At the r2SCAN level, SrNiCuP2 in I-4m2 shows a volume per atom of 15.8 Å^3/atom.
At the PBEsol level, monoclinic Mo5Ge2As2 in C2/m, monoclinic shows a volume per atom of 16.3 Å^3/atom.
At the r2SCAN level, hexagonal V2W3Si3C in P6_3/mcm, hexagonal shows a ΔH_f of -0.31 eV/atom.
According to r2SCAN, the (114) surface of PdCdAs in I4/mmm has a surface energy γ of 0.74 J m-2.
According to G₀W₀@r²SCAN, tetragonal ZnCN2 in I-4m2, tetragonal (start: r²SCAN) has a minimum direct gap from r²SCAN-based G₀W₀ of 5.72 eV and an energy difference between the lowest direct and fundamental quasiparticle gaps (G₀W₀, r²SCAN starting point) of 0.62 eV.
At the Boltzmann equation in r²SCAN level, monoclinic Cs2RbBi2NbV2O12 in C2/c, monoclinic (temperature: 300) shows a direction-averaged lattice contribution to the thermal conductivity at 300 K from Boltzmann transport theory at the r2SCAN level of 0.88 W m⁻¹ K⁻¹, a lowest directional κ_L at 300 K (r2SCAN, phonon BTE) of 0.75 W m⁻¹ K⁻¹, a κ_L anisotropy (max/min) at 300 K from the r²SCAN phonon BTE of 1.49, a mean fractional phonon linewidth at T = 300 K from r²SCAN Boltzmann transport calculations of 4.70 % and a relative coherence contribution to the lattice thermal conductivity at 300 K (BTE, r2SCAN) of 41.63 %.
According to Boltzmann equation in the hybrid HSE06, monoclinic LuCu3In2O6 in C2/m, monoclinic (temperature: 300, grain: 50) has an average lattice thermal conductivity at 300 K from the Boltzmann transport equation (HSE06) of 22.04 W m⁻¹ K⁻¹, a smallest eigenvalue of κ_lat (HSE06, phonon BTE, T = 300 K) of 16.66 W m⁻¹ K⁻¹, a κ_ph anisotropy ratio (max/min, 300 K, HSE06-BTE) of 1.89, a mode-averaged relative phonon linewidth ⟨Γ/ω⟩ (HSE06 + BTE, 300 K) of 1.30 %, a coherence fraction κ_C/κ_L at 300 K (HSE06, BTE) of 1.00 % and a directionally averaged HSE06 κ_L at 300 K with 50 nm grains of 6.3 W m⁻¹ K⁻¹.
At the r2SCAN level, orthorhombic HgBe2Te3 in Fdd2, orthorhombic shows a density ρ of 6.34 g/cm3, a decomposition energy (negative if stable) of 34 meV atom⁻¹ and a cohesive energy (E_coh) of 2.82 eV/atom.
According to r²SCAN+D4, ZrTe2 in R-3m has a B_0 of 22 GPa.
At the HSE06 level, lambda-Ta2O5 in Pbam, orthorhombic shows a net magnetization of 0.00 μ_B/atom.
According to Ziman's formula (on r²SCAN's electron-phonon coupling, with PBEsol's spin-orbit correction), orthorhombic TaMo3 in Imma, orthorhombic (spin-orbit: if heavy) has a phonon-limited TCR at 300 K (r2SCAN, including any SOC correction) of 0.380 % per K.
According to r²SCAN+rVV10, orthorhombic CuCl2 in Pnnm, orthorhombic has a ΔH_f of -0.80 eV/atom. As measured, CuCl2 (C2/m) has a formation enthalpy of -220 kJ/mol (298 K).